First-principles data

crystal  symmetry  case  method  result
SnGeSe4  -  sheet, +2.4% biaxial strain in its plane  DFT (PBE)  ionization potential 6.03 eV
Ge2Si  C2/m, no. 12  external pressure of 4 GPa  DFT (PBE)  lowest Γ-point phonon frequency excluding acoustic modes (imaginary reported as negative) 80.72 1/cm